When V_In near the In$_{0.5}$Ga$_{0.5}$As/InP(001) interface, with the In$_{0.5}$Ga$_{0.5}$As pseudomorphic (5.1 Å into the In0.5Ga0.5As from interface 1, at a site bonded to 4 As) is calculated with HSE06 (remark: one site in one model; one charge is only metastable; the defect moves or rebonds away from this site; not converged with the cell's size; this method missed its lab check), the vertical level above valence band of In0.5Ga0.5As (charge +1 to 0) is 1.08 eV, the relaxation energy after the vertical transition (charge +1 to 0) is 0.27 eV, the vertical level above valence band of In0.5Ga0.5As (charge 0 to +1) is 0.32 eV, the relaxation energy after the vertical transition (charge 0 to +1) is 0.49 eV and the mass-weighted displacement ΔQ between the charge states (+1/0) is 8.1 amu^½ Å.